Calculated properties

Q: What does GFN1-xTB (tight binding) give for ordered InAs0.8Sb0.2 (No. 82) (remark: without LO-TO splitting)?
A: The top zone-centre optical mode is 227 cm^-1.

Task: estimate the DFT (PBEsol) result for In2ZrF6 (No. 12) (+1% uniaxial strain along [100]) (remark: without LO-TO splitting).
Answer: top zone-centre optical mode 566 cm^-1

Q: What does r2SCAN+rVV10 give for SnMgSe2 (No. 186) (-0.8% uniaxial strain along [1-100]) (remark: without LO-TO splitting)?
A: The top zone-centre optical mode is 307 cm^-1.

Q: What does HSE06 hybrid DFT give for Hf2Al (P63/mmc) (remark: without LO-TO splitting)?
A: The top zone-centre optical mode is 306 cm^-1.

Q: What does r2SCAN meta-GGA give for ordered Ba0.5Sr0.5Bi5 (No. 12) (remark: doubtful: it relaxed to a cell whose proportions differ from the given one's by over 8%; without LO-TO splitting)?
A: The top zone-centre optical mode is 129 cm^-1.

Q: What does DFT (PBEsol) give for TiHf2NbC4 (No. 25) (remark: without LO-TO splitting)?
A: The top zone-centre optical mode is 692 cm^-1.

Task: estimate the r2SCAN meta-GGA result for Cd4Hg2S4TeSe (P1) (+1.5% biaxial strain in the (001) plane) (remark: without LO-TO splitting).
Answer: top zone-centre optical mode 275 cm^-1

Q: What does r2SCAN+rVV10 give for 1T-PtSe2 (P-3m1) (on the lattice of CrSe2) (remark: without LO-TO splitting)?
A: The top zone-centre optical mode is 239 cm^-1.

Q: What does r2SCAN meta-GGA give for Na3Ca3P2Sb (No. 189) (on the lattice of Na3Sr3P2Sb) (remark: without LO-TO splitting)?
A: The top zone-centre optical mode is 219 cm^-1.

Q: What does r2SCAN meta-GGA give for In3Al2P2As3 (No. 44) (+1.5% shear strain between [100] and [001]) (remark: without LO-TO splitting)?
A: The top zone-centre optical mode is 398 cm^-1.

Task: estimate the r2SCAN meta-GGA result for Ti2NbSi2 (P4/mbm) (-3% uniaxial strain along [110]) (remark: without LO-TO splitting).
Answer: top zone-centre optical mode 501 cm^-1

Task: estimate the vdW-DF3-opt1 result for Cr2In (No. 139) (remark: without LO-TO splitting).
Answer: top zone-centre optical mode 353 cm^-1

Q: What does SevenNet-0 (machine-learned potential) give for Hf2SnN MAX phase (No. 194) (remark: without LO-TO splitting)?
A: The top zone-centre optical mode is 406 cm^-1.

Task: estimate the PET-OMat-S+D3(BJ) (machine-learned potential) result for CsZnP (No. 194) (remark: without LO-TO splitting).
Answer: top zone-centre optical mode 308 cm^-1

Q: What does PET-MAD-S 1.6 (machine-learned potential) give for In2Ga3P2As3 (No. 44) (+2% biaxial strain in the (001) plane, other dimensions held) (remark: without LO-TO splitting)?
A: The top zone-centre optical mode is 332 cm^-1.

Task: estimate the HSE06+D3(BJ) result for CdI2-type hafnium diselenide (at 1 GPa) (remark: without LO-TO splitting).
Answer: top zone-centre optical mode 236 cm^-1

Task: estimate the HSE06 hybrid DFT result for Pb5Si3 (No. 38) (remark: without LO-TO splitting).
Answer: top zone-centre optical mode 447 cm^-1

Task: estimate the DFT (PBEsol) result for K2Li2SnTe4 (C222) (remark: without LO-TO splitting).
Answer: top zone-centre optical mode 328 cm^-1

Task: estimate the HSE06 hybrid DFT result for VAu5 (P4/mmm) (remark: not the ground state; doubtful; without LO-TO splitting).
Answer: top zone-centre optical mode 239 cm^-1

Q: What does DFT (PBEsol) give for GaAlB2P4 (Pm) (-2.4% biaxial strain in the (100) plane) (remark: without LO-TO splitting)?
A: The top zone-centre optical mode is 743 cm^-1.

Task: estimate the DFT (PBEsol) result for TaRuPt4 (F-43m) (on the lattice of TaRuNi4) (remark: without LO-TO splitting).
Answer: top zone-centre optical mode 535 cm^-1

Task: estimate the DFT (PBEsol) result for CaInAl (No. 189) (remark: without LO-TO splitting).
Answer: top zone-centre optical mode 253 cm^-1

Task: estimate the DFT (PBEsol) result for Sc3InO (No. 221) (remark: without LO-TO splitting).
Answer: top zone-centre optical mode 468 cm^-1

Task: estimate the r2SCAN meta-GGA result for Ir4Fe (No. 166) (remark: without LO-TO splitting).
Answer: top zone-centre optical mode 280 cm^-1

Q: What does r2SCAN meta-GGA give for Cd4Zn3S5Te2 (R3m) (-1% biaxial strain in the (0001) plane) (remark: without LO-TO splitting)?
A: The top zone-centre optical mode is 327 cm^-1.

Q: What does rev-vdW-DF2 give for Rb2GeClBr3 (No. 71) (remark: without LO-TO splitting)?
A: The top zone-centre optical mode is 124 cm^-1.

Q: What does DFT (PBEsol) give for MgBe2P2 (No. 164) (remark: without LO-TO splitting)?
A: The top zone-centre optical mode is 527 cm^-1.

Q: What does HSE06 hybrid DFT give for In2GaAsSb2 (No. 119) (remark: without LO-TO splitting)?
A: The top zone-centre optical mode is 217 cm^-1.

Q: What does MACE-MPA-0 (machine-learned potential) give for TaRuFe4 (No. 216) (remark: without LO-TO splitting)?
A: The top zone-centre optical mode is 279 cm^-1.

Task: estimate the optB88-vdW result for AlGaO2Cl2 (No. 25) (remark: without LO-TO splitting).
Answer: top zone-centre optical mode 753 cm^-1

Q: What does DFT-LDA give for titanium digermanide (TiGe2) (No. 139) (remark: without LO-TO splitting)?
A: The top zone-centre optical mode is 205 cm^-1.

Task: estimate the PET-OMAD-S (machine-learned potential) result for BaPdGaSi2 (I4mm) (remark: without LO-TO splitting).
Answer: top zone-centre optical mode 285 cm^-1